Na2AgTaS4 (space group I-42m) by r²SCAN+rVV10 → ρ 3.74 g/cm^3, E_coh per atom 4.27 eV per atom
GaZn4AsS4 (space group I-4) by DFT-r2SCAN → ρ 4.36 g/cm^3, formation energy with respect to competing phases 100 meV/atom, E_coh per atom 3.12 eV per atom
Li3AgC4 (space group C2/m) by DFT-r2SCAN → ρ 2.61 g/cm^3, formation energy with respect to competing phases 277 meV/atom, E_coh per atom 4.57 eV per atom
Mo2VSi6 (space group I4/mmm), no spin by DFT-r2SCAN → ρ 5.80 g/cm^3, E_coh per atom 5.33 eV per atom, electronic density of states at the Fermi level N(E_F) 0.23 per eV per atom
MnOsF6 (space group R-3) by r²SCAN+U → ρ 5.52 g/cm^3
BiPd (space group Cmcm) by DFT-r2SCAN → ρ 12.19 g/cm^3, formation energy with respect to competing phases 47 meV/atom, E_coh per atom 3.44 eV per atom, electronic density of states at the Fermi level N(E_F) 0.43 per eV per atom [expt.: BiPd (sobolevskite, P63/mmc): density = 11.88 g/cm³ (X-ray density)]
Ti4La2O11 (space group C2/m) by DFT-r2SCAN → ρ 5.10 g/cm^3, formation energy with respect to competing phases 41 meV/atom, E_coh per atom 6.90 eV per atom
thoreaulite (Ta2SnO6) by DFT-r2SCAN → ρ 8.20 g/cm^3, formation energy with respect to competing phases -28 meV/atom, E_coh per atom 6.77 eV per atom
TaTiLaO6 (space group P312) by DFT-PBE → ρ 6.21 g/cm^3, formation energy with respect to competing phases 8 meV/atom, E_coh per atom 7.22 eV per atom
LuFeAl2 (space group Cmcm) by DFT-r2SCAN → ρ 6.78 g/cm^3, formation energy with respect to competing phases 90 meV/atom, E_coh per atom 4.37 eV per atom, electronic density of states at the Fermi level N(E_F) 0.55 per eV per atom
ZrCl (space group R-3m) by rev-vdW-DF2 → ρ 4.68 g/cm^3, formation energy with respect to competing phases -32 meV/atom, electronic density of states at the Fermi level N(E_F) 0.27 per eV per atom
SnMn4Te5 (space group I4/mmm) by r²SCAN+rVV10 → ρ 5.44 g/cm^3, formation energy with respect to competing phases 62 meV/atom, E_coh per atom 3.43 eV per atom, electronic density of states at the Fermi level N(E_F) 0.23 per eV per atom
high-pressure δ-vanadium pentoxide by DFT-r2SCAN → ρ 4.23 g/cm^3, formation energy with respect to competing phases 47 meV/atom, E_coh per atom 5.79 eV per atom [expt.: V2O5 (Pmmn): density = 3.357 g/cm³; V2O5 (orthorhombic, Pmmn): cohesive energy = 3802 kJ/mol (atomization energy at 0 K)]
TlNaCs2F6 (space group Fm-3m) by DFT-r2SCAN → ρ 5.55 g/cm^3, formation energy with respect to competing phases -37 meV/atom, E_coh per atom 3.67 eV per atom
Ag2La2O5 (space group Pbam) by DFT-r2SCAN → ρ 7.48 g/cm^3, formation energy with respect to competing phases 158 meV/atom, E_coh per atom 5.10 eV per atom, electronic density of states at the Fermi level N(E_F) 0.30 per eV per atom
ZnYCsTe3 (space group Cmcm) by r²SCAN+rVV10 → ρ 5.21 g/cm^3, formation energy with respect to competing phases -20 meV/atom, E_coh per atom 3.70 eV per atom [expt.: density = 5.229 g/cm³ (orthorhombic, 153 K, calculated from X-ray cell)]